DFT results

compound & symmetry & theory & remark & mixing energy relative to CsF and CsI in the Fm$\bar{3}$m structure [meV/atom] \\
\hline
Cs$_{4}$IF$_{3}$ & Pm$\bar{3}$m, cubic & PBE0 & doubtful: it includes the strain energy of another functional's geometry & 235.8 \\